DFT results

Ta substituting for Ti in TiRh4Zn2Al (space group P4/mmm) (1 in 4) was studied in PET-OMat-S (machine-learned potential), where its energy of substitution equals 0.53 eV. Within MACE-MPA-0 (machine-learned potential), Zn incorporated on the Cu sublattice (Zn_Cu) in Cu₂CdSnSe₂Te₂ (space group Fmm2) (site fraction 1/8) is found to have an energy of substitution of -0.51 eV. Sn incorporated on the Ga sublattice (Sn_Ga) (next to 1 As and 3 Sb) in ordered GaAs₀.₅Sb₀.₅ (space group Pmn2₁) (site fraction 1/16) was studied in HSE06 (remark: doubtful), where its energy of substitution equals 1.57 eV. Within HSE06, V substituting for Si in 3C-SiC (space group F-43m) (1 in 27) is found to have an energy of substitution of 2.01 eV. P incorporated on the S sublattice (P_S) (site 2 of 2) in Hf₂TaS₄Se₂ (space group P3̄m1) (site fraction 1/16) was studied in TM (remark: doubtful: it includes the strain energy of another functional's geometry), where its energy of substitution equals 2.42 eV. Ge incorporated on the Ti sublattice (Ge_Ti) in B1 titanium monocarbide (site fraction 1/16) was studied in PBEsol, where its energy of substitution equals 5.94 eV. Sb substituting for Sn in Ag6InSn (space group P-6m2) (1 in 6) was studied in PET-OMat-S (machine-learned potential), where its energy of substitution equals 0.16 eV. Cu substituting for Au in AuAg3 (space group I4/mmm) (1 in 8) was studied in r²SCAN+SOC (remark: doubtful: it includes the strain energy of another functional's geometry), where its energy of substitution equals 0.63 eV. C incorporated on the N sublattice (C_N) (next to 4 Al) in ordered Sc₀.₄Al₀.₆N (space group Imm2) (site fraction 1/25) was studied in PBEsol, where its energy of substitution equals 4.72 eV. Ag incorporated on the Cu sublattice (Ag_Cu) in Y₂Rh₃Cu (space group R3̄m) (site fraction 1/4) was studied in MACE-MPA-0 (machine-learned potential), where its energy of substitution equals 0.44 eV. Au substituting for Pb in PbZrO3 (space group Imma) (1 in 8) was studied in AM05 (remark: doubtful: it includes the strain energy of another functional's geometry), where its energy of substitution equals 4.41 eV. Nb incorporated on the vanadium sublattice (Nb_V) in V₂NAs (space group P6₃/mmc) (site fraction 1/16) was studied in SG4, where its energy of substitution equals 0.20 eV. Within SevenNet-0 (machine-learned potential), Li incorporated on the Mg sublattice (Li_Mg) in MgRhCo₂C (space group Pmmm) (site fraction 1/6) is found to have an energy of substitution of 0.50 eV. Au substituting for Cu (11-fold site) in BaCu8P4 (space group P-1) (1 in 16) was studied in MACE-MPA-0 (machine-learned potential), where its energy of substitution equals 0.46 eV. Cl incorporated on the S sublattice (Cl_S) (3-fold site) in Sb₂S₂Se (space group C2/m) (site fraction 1/12) was studied in LDA (remark: doubtful: it relaxed to a cell whose proportions differ from the given one's by over 8%), where its energy of substitution equals -0.15 eV. Within LDA, Sn incorporated on the Al sublattice (Sn_Al) (next to 1 As and 3 P) in Ga₃Al₃P₅As (space group P2) (site fraction 1/6) (remark: doubtful: it includes the strain energy of another functional's geometry) is found to have an energy of substitution of 1.95 eV. P incorporated on the O sublattice (P_O) (next to 2 Ta) in Ba₂TaRuO₆ (space group P4/mmm) (site fraction 1/24) was studied in r²SCAN+rVV10, where its energy of substitution equals 8.36 eV. Within HSE06, Sc substituting for Pt in half-Heusler TiPtGe (space group F-43m) (1 in 8) (remark: doubtful: it includes the strain energy of another functional's geometry) is found to have an energy of substitution of 5.45 eV. Within LDA, As incorporated on the Te sublattice (As_Te) in Mo₃S₃Se₂Te (space group P3m1) (site fraction 1/4) (remark: doubtful: it includes the strain energy of another functional's geometry) is found to have an energy of substitution of 0.13 eV. Within PBEsol, Be incorporated on the Ge sublattice (Be_Ge) in Hf₃Ge₂ (space group P4/mbm) (site fraction 1/12) is found to have an energy of substitution of 1.52 eV. Within r2SCAN, Cd incorporated on the Hg sublattice (Cd_Hg) in Cu₂HgSiSeTe₃ (space group Cm) (site fraction 1/4) is found to have an energy of substitution of -0.72 eV. Within PET-MAD-S 1.6 (machine-learned potential), Sn incorporated on the Mg sublattice (Sn_Mg) in MgLa₂CBi (space group P4/mmm) (site fraction 1/6) is found to have an energy of substitution of 0.61 eV. Within rMS-RPBEl, In substituting for Pd (site 1 of 4) in VPd9Al2 (space group P4/mmm) (1 in 36) (remark: doubtful: it includes the strain energy of another functional's geometry) is found to have an energy of substitution of -0.58 eV. Si incorporated on the Ga sublattice (Si_Ga) in Ta₅Ga₂C₃ (space group R3̄m) (site fraction 1/8) was studied in PBEsol, where its energy of substitution equals 0.08 eV. Ga incorporated on the Al sublattice (Ga_Al) (site 1 of 6) in ordered Ta₀.₂₅Nb₀.₇₅Al₃ (space group P2/m) (site fraction 1/24) was studied in optB86b-vdW (remark: doubtful: it includes the strain energy of another functional's geometry), where its energy of substitution equals 0.06 eV. Si incorporated on the In sublattice (Si_In) (14-fold site) in Ca₄MgIn₃ (space group R3̄m) (site fraction 1/12) was studied in HSE06, where its energy of substitution equals 0.55 eV. Pb substituting for Sn in SnSe5 (space group C2/m) (1 in 6) was studied in vdW-DF2 (remark: doubtful: it includes the strain energy of another functional's geometry), where its energy of substitution equals 0.64 eV. Pb incorporated on the In sublattice (Pb_In) (3-fold site) in indium(I) sulfide (space group R3̄m) (site fraction 1/16) was studied in r2SCAN, where its energy of substitution equals 0.43 eV. Hg incorporated on the Ga sublattice (Hg_Ga) (13-fold site) in VCo₂Ga₃ (space group P4/mmm) (site fraction 1/12) was studied in SevenNet-0 (machine-learned potential), where its energy of substitution equals 1.64 eV. Within PBEsol, As incorporated on the Si sublattice (As_Si) in RuNi₃Si₈ (space group Fmmm) (site fraction 1/16) is found to have an energy of substitution of 0.84 eV. Pb incorporated on the Ge sublattice (Pb_Ge) in D019 Fe₃Ge (space group P6₃/mmc) (site fraction 1/6) was studied in MACE-MPA-0 (machine-learned potential), where its energy of substitution equals 2.32 eV. Ga substituting for Zn in ZnAlPS (space group R3m) (1 in 16) was studied in PET-OMat-S (machine-learned potential), where its energy of substitution equals 0.72 eV.